Formula; Space group; Case; Theory; Remark; Result
amorphous ternary oxide containing gallium and zinc in a mole ratio of 1 to 5; -; "O atom (bonded to 4 Zn; 3.24 Å from the defect) at an O vacancy (charge +2; the missing O was bonded to 1 Ga and 3 Zn; nearest metals Zn at 2.2 Å, Zn at 2.4 Å, Zn at 2.8 Å, Ga at 2.9 Å and Ga at 3.1 Å)"; LAK on r²SCAN geometries; "such values missed their lab check; a learned potential made the glass; includes a lasting rearrangement of the glass"; quadrupole coupling C_Q of ¹⁷O 1.65 MHz
Pd on Ti's site in amorphous Ti47N33O20; -; mean over sites; RPBE on r²SCAN geometries; "not checked against measurements; a learned potential made the glass; other atoms move most in some hops; sites were chosen for an easy hop of the host's atom"; barrier to hop into a neighbouring Ti vacancy 0.46 eV
(101) surface of α-cristobalite SiO2 with 4.9 Q³ silanols/nm²; -; "band of the skeletal bend at CH bonded to two C and Hf (the 2nd highest in wavenumber of 3 such; one mode per cell) at the reacting site after the step O-H* + Hf(MeCp)2Me(OMe) → O-Hf(MeCp)Me(OMe)* + MeCpH, 1.6 nm² cell"; GGA-PBEsol; "not checked against measurements; the product may have lower forms; rough, from few k-points"; infrared intensity (per cell, summed over both in-plane directions) 0.4 km/mol
bixbyite Y2O3; -; F-for-O substitution next to a F-for-O substitution, charge +1, spin 1/2, about C1 symmetry, nucleus: O with 4 Y at 2.22 to 2.33 Å, 4.23 Å from the atom with the most spin; HSE; this charge is never the stable one; "principal ¹⁷O hyperfine value (smallest in size) -9.56 MHz; principal ¹⁷O hyperfine value (middle in size) -9.72 MHz; principal ¹⁷O hyperfine value (largest in size) -16.1 MHz; core-polarization part of the isotropic ¹⁷O hyperfine coupling 1.32 MHz"
the reaction ScI3* + SiCl3* → ScI2* + SiCl3I* on Sc/Si-terminated ScSi(010) (axes c < a < b); -; -; harmonic transition-state theory on r²SCAN+rVV10//rev-vdW-DF2; "the same calculation in rev-vdW-DF2 missed its lab check on barriers; close to its periodic image, so may depend on the cell's size; only an estimate, as no saddle converged; a reactant or product has no intact minimum; further bonds break past the saddle"; "log10 of the forward rate constant in s⁻¹ (200 °C, per site at unit coverages) 4.6; log10 of the forward rate constant in s⁻¹ (300 °C, per site at unit coverages) 6.0; log10 of the forward rate constant in s⁻¹ (400 °C, per site at unit coverages) 6.9"
protolysis reaction PtCl2(CO)2(g) + CH3C(O)OH(g) → Pt(CH3C(O)O)Cl(CO)2(g) + HCl(g); -; -; ωB97M-V//ωB97X-D3(BJ); this method missed its lab check on activation energies; transition-state enthalpy at 298 K (relative to the separated reactants, singlet path, step 2 of 2) 16.2 kJ/mol
GaN(0001) with F:Ga(top) = 3:4; -; etch step *GaF2 + *N + HF(g) + H2O(g) → *GaF2-F + *N-H + H2O(g), where F is shared with Ga (HF splitting its H-F bond over GaF2 and N, with H2O as the proton's relay), 1.05 nm² cell; ωB97M-V//r²SCAN+rVV10; "not checked against measurements; the polar slab has an unscreened field"; co-adsorption energy of both molecules before reaction (negative if bound) -3.04 eV
amorphous ternary oxide containing gallium and zinc in a mole ratio of 1 to 1; -; "O atom (neighbours Ga at 1.92 Å (which has 4 O), Zn at 2.00 Å (4 O), Zn at 2.01 Å (4 O), Zn at 2.15 Å (4 O); 3.04 Å from the defect) at an O vacancy (charge 0; the missing O was bonded to 2 Ga and 1 Zn; nearest metals Ga at 1.7 Å, Zn at 1.9 Å, Ga at 2.9 Å, Ga at 3.0 Å and Ga at 3.6 Å)"; LAK on r²SCAN geometries; "such values missed their lab check; a learned potential made the glass; includes a lasting rearrangement of the glass"; "quadrupole coupling C_Q of ¹⁷O 2.88 MHz; field-gradient asymmetry η 0.80"
ordered Hf0.5Zr0.5O2; No. 7; N-for-O substitution next to an Al-for-Zr substitution, polar orthorhombic phase, Hf and Zr in alternate (001) planes, charge +3, at a 3-fold site of O, C1 symmetry; r²SCAN; -; "mean distance from N to 2 O neighbours (for the defect's N) 1.350 Å; mean distance from Al to 3 O neighbours (for the defect's Al) 1.825 Å; net spin moment 1 μB"
breakdown of Mo(C6H6)2 already adsorbed on molybdenum (110) into Mo(C6H6)* and C6H6*; -; -; RPBE//rev-vdW-DF2; "the path may rise further; only an estimate, as no saddle converged"; energy of the transition state relative to the gas-phase reactant -0.08 eV
C-substituted BP (F-43m, P-site dopant fraction 3.12%, dopant concentration 1.3×10²¹ cm⁻³); -; periodic array of neutral dopants, at the undoped r2SCAN lattice, no spin-orbit coupling; HSE06 on r²SCAN geometries; this method missed its lab check; "optical effective mass (undoped host with as many holes in rigid bands) 0.414 m_e; unscreened plasma energy (undoped host with as many holes in rigid bands) 2.11 eV"
Ga1 In1 O4 Zn1; No. 10; Sn-for-Ga substitution next to a N-for-O substitution, with its cations ordered, on the O site with 2 Ga + 2 Zn neighbours at a mean 2.03 Å, net spin 1 μB at charge +1 and 0 μB at charge 0, in a metastable form at charge 0; HISS; -; "mass-weighted displacement ΔQ between the charge states (+1/0) 3.64 amu^½ Å; largest displacement of an atom between the charge states (+1/0) 0.25 Å"
amorphous ternary oxide containing indium and gallium in a mole ratio of 2 to 1; -; "O atom (bonded to 2 In and 1 Ga; 3.35 Å from the defect) at an O vacancy holding one H (charge +1; as H on metal; the missing O was bonded to 4 In; nearest metals In at 2.2 Å, In at 2.2 Å, In at 2.4 Å, In at 2.6 Å and In at 3.6 Å)"; LAK on r²SCAN geometries; "such values missed their lab check; a learned potential made the glass"; quadrupole coupling C_Q of ¹⁷O 5.09 MHz
one monolayer of SnSiSe2 in the SnS structure type, oriented with Si,Se above and Sn,Se below; -; in a form with the cell's two metals shifted opposite ways, on the polar form's lattice; r²SCAN; "not checked against measurements; the gap closes away from the polar form, so it's sensitive to the k-mesh"; energy relative to the polar form 222.75 meV per 4-atom cell
diffusion of N interstitials along the Σ3 (112) symmetric tilt boundary with [1-10] tilt axis in CsCl-type RuAl; -; -; RPBE; not checked against measurements; "migration barrier (along [1-10]) 1.74 eV; migration barrier (along [11-1]) 2.28 eV; migration barrier in the easiest direction minus the bulk's 0.10 eV; migration barrier in the easiest direction minus the bulk's, plus the segregation energy -0.86 eV"
reaction Ni(tmeda)Cl* + AlH3Cl* → NiH(tmeda)Cl* + AlH2Cl* on Al-terminated Ni2Al3(10-11); -; tmeda: tetramethylethylenediamine; harmonic transition-state theory on RPBE//rev-vdW-DF2; "the barrier may be far too high, as the path may not begin at the reactant's lowest pose; only an estimate, as no saddle converged"; "log10 of the forward rate constant in s⁻¹ (200 °C, per site at unit coverages) 4.6; log10 of the forward rate constant in s⁻¹ (300 °C, per site at unit coverages) 6.1; log10 of the forward rate constant in s⁻¹ (400 °C, per site at unit coverages) 7.1; log10 of the backward rate constant in s⁻¹ (300 °C, per site at unit coverages) 6.7"
rhombohedral LaAlO3; No. 167; Al vacancy, net spin 2 μB at charge +1 and 1 μB at charge 0, in a metastable form at charge 0; HSE; "the same atoms are lower as another defect; such values missed their lab check"; emission width at 0 K (electron capture at charge +1) 0.57 eV
a-InGaZnO (In:Ga:Zn = 3:2:1); -; "Ga atom (neighbours O at 1.80, 1.88 and 2.01 Å; H at 1.57 Å; nearest metal In at 3.18 Å; 1.57 Å from the defect) at an O vacancy holding one H (charge -1; as H on metal; the missing O was bonded to 1 In, 1 Ga and 2 Zn; nearest metals Ga at 1.8 Å, Zn at 2.1 Å, In at 2.4 Å, Zn at 2.7 Å and Ga at 3.2 Å)"; r²SCAN ΔSCF; "not checked against measurements; a learned potential made the glass; it may ionize in a larger cell; metals trap two of the electrons, and in HSE06 such forms are almost never as stable as charge +1; without the cell's charged background, about 0.2 eV higher per unit of positive charge"; core-level Ga 2p binding-energy shift (relative to its element's mean in the defect-free film) 0.30 eV
bare In0.5Ga0.5As(110); -; "surface In atom (bonded to 3 As, and to 2 O of the adsorbate; 2.4 Å below the adsorbate-free surface's top heavy atom) beside intact adsorbed RuO4, coverage 0.69 per nm²"; r²SCAN ΔSCF on r²SCAN+rVV10 geometries; "its lab check passed, but had no case like this; the alloy is an ordered stand-in; its calibration, in a metal, may not carry over; a bond of the surface opens"; core-level In 3d5/2 binding energy (from the vacuum level of the adsorbate-free surface, calibrated to one measured line) 449.02 eV
gas-phase formation of Mo(NH2)3F3 and HF from Mo(NH2)2F4 and NH3 by protonolysis; -; -; transition-state theory with Eckart tunneling on r²SCAN-D4//ωB97X-D3(BJ); the same calculation in ωB97M-V missed its lab check on rates; "log10 of the rate constant in cm³ molecule⁻¹ s⁻¹ (100 °C, high-pressure limit) -21.0; log10 of the rate constant in cm³ molecule⁻¹ s⁻¹ (200 °C, high-pressure limit) -19.5; log10 of the rate constant in cm³ molecule⁻¹ s⁻¹ (300 °C, high-pressure limit) -18.5; log10 of the rate constant in cm³ molecule⁻¹ s⁻¹ (400 °C, high-pressure limit) -17.7"
rutile SnO2; P42/mnm; In on Sn's site next to Sb on Sn's site, charge +1, spin 1/2, about Cs symmetry, nucleus: Sn with 6 O at 1.99 to 2.15 Å, 2.15 Å from the atom with the most spin; DD-PBE0 on HSE06 geometries; the isotropic part lacks core polarization; "isotropic ¹¹⁹Sn hyperfine coupling a 115 MHz; axial ¹¹⁹Sn hyperfine coupling b (A∥ = a + 2b) 4.47 MHz"
gaseous BMe(OEt); -; name: ethoxo(methyl)boron; binary-encounter-Bethe (BEB) theory on G0W0 levels//ωB97X-D3(BJ); not checked against measurements; "total electron-impact ionization cross section at 50 eV 11.9 Å²; total electron-impact ionization cross section at 70 eV 12.7 Å²; total electron-impact ionization cross section at 100 eV 12.4 Å²; total electron-impact ionization cross section at 200 eV 9.88 Å²; total electron-impact ionization cross section at 500 eV 5.82 Å²; total electron-impact ionization cross section at 1000 eV 3.53 Å²"
a W vacancy near the interface of amorphous HfO2 on monolayer WSe2; -; 3.2 Å into the monolayer WSe2 from interface 2, at a site bonded to 6 Se; HSE06+D3(BJ); "one site in one model; the carrier is trapped on other atoms nearby; not converged with the cell's size; a broken-symmetry spin state; this method missed its lab check"; "effective correlation energy U (charge -2) 0.36 eV; effective correlation energy U (charge -3) 0.28 eV"
amorphous ternary oxide containing indium and gallium in a mole ratio of 1 to 2; -; "O atom (neighbours In at 1.99 Å (which has 4 O), In at 2.02 Å (5 O), Ga at 2.05 Å (5 O); 2.85 Å from the defect) at an O vacancy (charge +2; the missing O was bonded to 1 In and 2 Ga; nearest metals Ga at 2.4 Å, In at 2.5 Å, Ga at 2.5 Å, In at 3.1 Å and Ga at 3.6 Å), 1 eV broadening, energy scale calibrated to ZnO's measured peak"; r²SCAN with half a core hole; "such values missed their lab check; a learned potential made the glass; includes a lasting rearrangement of the glass"; "onset of the O K-edge absorption (where the cross-section reaches 0.25 Mb) 530.62 eV; centroid of the O K-edge absorption (over 528 to 548 eV) 538.90 eV; peak energy of the O K-edge absorption (1st of 4 peaks) 533.2 eV; peak energy of the O K-edge absorption (2nd of 4 peaks) 538.2 eV; peak energy of the O K-edge absorption (3rd of 4 peaks) 540.3 eV; peak energy of the O K-edge absorption (4th of 4 peaks) 543.0 eV"